Computed values

formula  system  theory  remark  resonant phonon-scattering frequency [THz]
4H-SiC  Sb_C, 4H, hexagonal C site, charge state +1  r2SCAN + T-matrix  not checked against measurements; the defect's scattering is probably a little low; a weak resonance can come from the cell's size  4.2